Calculated properties

crystal  symmetry  case  theory  remark  result
reaction TaBr5* → TaBr4* + Br* on Si-terminated TaSi2(10-12) precovered with 6.5 Br per nm²  -  1.53 nm² of surface per periodic cell  RPBE//rev-vdW-DF2  only an estimate, as no saddle converged; the reactant is unbound in this method, so this means little  intrinsic activation energy of the surface step, from the adsorbed reactant 1.60 eV
GaAs(110) with adsorbed OH (one per top Ga) and H (one per top As)  -  reaction O-H* + InMe3 → O-InMe2* + CH4 (first ligand exchange), cell cross-section 1.35 nm² parallel to the surface  HSE06-D3(BJ)//r2SCAN+rVV10  r2SCAN+rVV10 missed its lab check on barriers  activation energy from the adsorbed state 0.80 eV; TS energy vs. separated reactants -0.33 eV; reverse barrier from the adsorbed products 1.55 eV
Cu diffusion along the coincidence-site-lattice interface between Ir(111) and O-terminated α-quartz SiO2(0001)  -  commensurate 13:4 interface supercell, rotated 13.9°, SiO2 strained -0.4%/-0.4%  GGA-PBEsol  the same calculation in r2SCAN missed its lab check; an idealized interface  energy barrier for migration along [-101] of the pair formed by Cu on an Ir site and an Ir vacancy 2.56 eV; energy barrier for migration along [1-21] of the pair formed by Cu on an Ir site and an Ir vacancy 2.56 eV; diffusion barrier of the Cu interstitial or interstitialcy along [-101] 0.79 eV; diffusion barrier of the Cu interstitial or interstitialcy along [1-21] 0.79 eV
SiO2 on 3C-SiC(001)  -  O atom (bonded to 2 Si at 1.62 Å with an angle of 139°; 5.5 Å into the amorphous SiO2 from the interface) in a stack  r2SCAN ΔSCF on HSE06 geometries  atoms' shifts narrowly missed their lab check; one small model of the interface  O 1s core-level shift with respect to the mean binding energy in the a-SiO2 interior -0.11 eV
the aqueous cleavage of the Si-O bond of Si(CH3)2-O in the ring Si(CH3)2O(SiH2O)3 (a cluster model of a low-k organosilicate) by HF with H3O⁺  -  3 further explicit waters, etchant at 1 mol/L, its parts already together, direct path with no adduct  ωB97M-V/C-PCM//B3LYP-D4  this method missed its lab check  relative Gibbs energy of the pre-reactive complex (25 °C, separated reactants as zero) 39.4 kJ/mol; free-energy barrier from the separated reactants at 25 °C for forming Si–F and breaking Si–O with 3 H transfers 97.0 kJ/mol; product-complex free energy at 25 °C, referenced to the free reactants 16.7 kJ/mol
amorphous In-Ga oxide (In:Ga = 2:1)  -  O atom (bonded to 2 In and 1 Ga; 3.45 Å from the defect) at an O vacancy (charge +2; the missing O was bonded to 3 In; nearest metals In at 1.8 Å, In at 2.1 Å, In at 2.5 Å, In at 3.3 Å and Ga at 3.3 Å)  HSE06 on r2SCAN geometries  such values missed their lab check; a learned potential made the glass; includes a lasting rearrangement of the glass  ¹⁷O QCC (C_Q) 5.11 MHz
amorphous InZnO_x (In/Zn = 1/5)  -  O atom (bonded to 2 In and 2 Zn; 3.66 Å from the defect) at interstitial H (charge -1; as a hydroxyl; nearest metals Zn at 2.3 Å, Zn at 2.3 Å, Zn at 2.6 Å, In at 2.6 Å and In at 2.6 Å)  HSE06 on r2SCAN geometries  such values missed their lab check; a learned potential made the glass; metals trap two of the electrons, and in HSE06 such forms are almost never as stable as charge +1; the sign means little, as η is near 1  ¹⁷O QCC (C_Q) -3.44 MHz
OsAl  Pm-3m, cubic  freestanding [110]-oriented nanowire, 0.99 nm in diameter,, wire stoichiometry Al12Os12, 24 atoms in the 1D unit cell  RPBE on rescaled r2SCAN geometries  this method missed its lab check on elements' work functions; partly reconstructed from the ideal cut  WF 4.33 eV
zirconium disilicide (ZrSi2)  Cmcm, orthorhombic  V_Si–O complex, most stable of the nonequivalent Si vacancy sites, O with 1 Si and 2 Zr neighbors, including vacancy formation, O and Si chemical potentials set by O2 gas and pure Si  r²SCAN  not checked against measurements  solution energy without ZPE correction -1.72 eV; dissolution energy including zero-point vibrational energy -1.69 eV
α-quartz silica  P3_221, trigonal  substitutional Ag impurity at the Si site, charge +1, spin 1, about C1 symmetry, nucleus: O with 1 Si at 1.70 Å and 1 Ag at 2.23 Å, with the most spin  DD-PBE0 on HSE06 geometries  a lower, rearranged state exists; may be spin-contaminated  isotropic hyperfine interaction with the oxygen-17 nucleus -37.8 MHz; axial component of the ¹⁷O hyperfine tensor, (A∥ − A_iso)/2 -68.2 MHz; oxygen-17 quadrupole coupling constant (QCC) -15.1 MHz; Voronoi spin population of the atom 0.960 electrons
amorphous Ga-Zn oxide (Ga:Zn = 1:5)  -  O atom (bonded to 3 Ga; 2.72 Å from the defect) at an O vacancy (charge +2; the missing O was bonded to 2 Ga and 1 Zn; nearest metals Zn at 2.3 Å, Ga at 2.9 Å, Ga at 2.9 Å, Zn at 3.0 Å and Zn at 3.2 Å)  LAK on r2SCAN geometries  such values missed their lab check; a learned potential made the glass; includes a lasting rearrangement of the glass  ¹⁷O QCC (C_Q) 5.29 MHz
Au adatom on Zr(0001)  -  -  GGA-PBEsol  the same calculation in r2SCAN+rVV10 missed its lab check on metal adatoms  energy change on adsorbing an isolated atom on the surface (negative if bound) -4.695 eV
amorphous oxide with a metal composition of In:Ga:Zn = 5:1:6  -  Ga atom (neighbours O at 1.81, 1.89 and 1.89 Å; H at 1.62 Å; nearest metal In at 3.04 Å; 1.62 Å from the defect) at an O vacancy holding one H (charge 0; as H on metal; the missing O was bonded to 1 In, 1 Ga and 1 Zn; nearest metals Ga at 2.0 Å, In at 2.1 Å, Zn at 2.5 Å, Zn at 3.3 Å and Zn at 3.7 Å)  LAK on r2SCAN geometries  not checked against measurements; a learned potential made the glass; it may ionize in a larger cell; the isotropic part lacks core polarization; this form is never the stable one in HSE06  isotropic hyperfine coupling a_iso of gallium-69 166 MHz; ⁶⁹Ga hyperfine tensor principal component with the smallest absolute value 153 MHz; gallium-69 principal hyperfine parameter A of intermediate magnitude 156 MHz; principal value of A(⁶⁹Ga) with the largest magnitude 191 MHz
orthorhombic Hf0.5Zr0.5O2(100) slab supported on non-crystalline SiO2  -  Hf atom (bonded to 7 O at 2.07 to 2.25 Å; 5.8 Å from the defect's centre; 3.7 Å into the orthorhombic Hf0.5Zr0.5O2 from the interface) at interstitial H (charge +1; 3.9 Å into the orthorhombic Hf0.5Zr0.5O2 from the interface) in a stack  HSE06 ΔSCF  atoms' shifts narrowly missed their lab check; one small model of the interface; the alloy is an ordered stand-in; the frozen core made Hf's shifts 21% too large in test molecules  ΔBE (Hf 4f, same atom, with defect minus without) 0.12 eV
diamond cubic Si  Fd-3m  B on Si's site next to interstitial Si, net spin 0 μB at charge +1 and 1 μB at charge 0  HSE  one charge is never the lowest (negative U); the carrier changes its orbital on the way; from an extrapolated curve; such barriers missed their lab check, and real ones can be far lower  classical barrier to electron trapping by the defect in charge state +1, from configuration-coordinate curves 0.15 eV; Eb (Marcus), electron capture, q = +1 0.10 eV; Marcus barrier for hole capture in charge state 0 0.03 eV
tungsten carbide (WC)  P-6m2, hexagonal  V_W–S complex, relative to the defect-free crystal, S adjacent to 2 C, H2S as S source and H2 as by-product, pure W as reservoir for the removed W  PBEsol on rescaled r2SCAN geometries  not checked against measurements  solution energy without ZPE correction 6.75 eV; ΔE_sol (with r2SCAN ZPE correction) 6.67 eV
Zr diffusion along the Σ7 (21-30)[0001] symmetric tilt grain boundary in hcp Ru  -  -  r²SCAN  this method missed its lab check  segregation energy referenced to the solute's lowest-energy site in bulk Ru (negative values favor segregation) -2.17 eV
gaseous GaF(OH)2  -  name: fluorodihydroxogallium  G0W0@ωB97X-D3(BJ)//ωB97X-D3(BJ)  -  binding energy of the occupied level numbered 1 from the HOMO, degenerate sets counted once 12.3 eV
gaseous MoO2Cl2(NMe3)  -  name: dichlorodioxo(trimethylamine)molybdenum  binary-encounter-Bethe (BEB) theory on G0W0 levels//ωB97X-D3(BJ)  not checked against measurements  maximum total electron-impact ionization cross section 25.3 Å²; electron energy at the peak of the ionisation cross section 78 eV
amorphous oxide with a metal composition of In:Ga:Zn = 3:1:1  -  Ga atom (bonded to 5 O; 3.72 Å from the defect) at interstitial H (charge -1; as a hydroxyl; nearest metals Ga at 2.5 Å, In at 2.6 Å, In at 2.7 Å, Zn at 2.8 Å and In at 2.8 Å)  HSE06 on r2SCAN geometries  such values missed their lab check; a learned potential made the glass; it may ionize in a larger cell; metals trap two of the electrons, and in HSE06 such forms are almost never as stable as charge +1  ⁷¹Ga quadrupolar coupling constant C_Q -23.4 MHz
Al/Ta co-substituted ZrO2 (monoclinic, P21/c) with cation fractions of 6.25% and 6.25%, respectively  -  Zr28Al2Ta2O64 SQS supercell, one configuration, matched to the polar phase's (001) plane at -2% biaxial strain, own lowest-energy orientation  HSE06 on r2SCAN+rVV10 geometries  not checked against measurements  total energy difference with respect to the Pca2_1 ferroelectric film -51.7 meV per formula unit
hydrogen-terminated germanium (100)-(2×1) with one hydrogen atom at each end of every dimer  -  band of the N-C stretch of CH3 bonded to N (mixed with the C-C stretch of CH3 bonded to C; the lower in wavenumber of 2 such; 3 modes per cell) at the reacting site after the step Ge-H* + Hf(NEtMe)4 → Ge-Hf(NEtMe)3* + HNEtMe, cell covering 1.3 square nanometres  r2SCAN+rVV10  not checked against measurements; the product may have lower forms  integrated IR absorption intensity per cell, polarised along the surface normal 17 km/mol
Cl/NH-terminated β-Si3N4(0001) (6.0 Cl/nm², 6.0 NH/nm²)  -  etch step (*N)2(*NH)SiCl + HF(g) + H2O(g) → (*N)2(*NH)SiF + HCl(g) + H2O(g) (HF replacing Cl, with H2O as the proton's relay), computational cell spanning 1.50 nm² in the surface plane  HSE06-D3(BJ)//r2SCAN+rVV10  one edge is a state of the slab's back  calculated pre-reaction bandgap of the thin slab with surface states 4.97 eV; HOMO level of the slab before the etch step (E_vac = 0) -7.06 eV; position of the slab's lowest empty level prior to reaction, with the vacuum level set to zero -2.09 eV; calculated gap between the highest occupied and lowest unoccupied levels of the thin slab at the TS, including surface states 4.97 eV; calculated electronic band gap of the thin slab model at the end of the step, including surface states, with any evolved gas removed 4.97 eV; E_HOMO − E_vac of the slab (after the step, any gaseous product desorbed) -7.06 eV
H_i point defect near the interface of a-HfO2 on a-SiO2  -  3.4 Å inside a-SiO2 from interface 1, coordinated by 1 O (q = +1) or 1 Si (q = -1)  HSE  one site in one model; a metastable level; this method missed its lab check; includes rebonding  vertical defect level above the valence band edge of amorphous HfO2, charge state 0 to -1 4.95 eV; relaxation energy after the vertical transition from charge 0 to -1 2.89 eV; offset ΔQ of the potential energy minima in the configuration coordinate diagram, 0/-1 6.5 amu^½ Å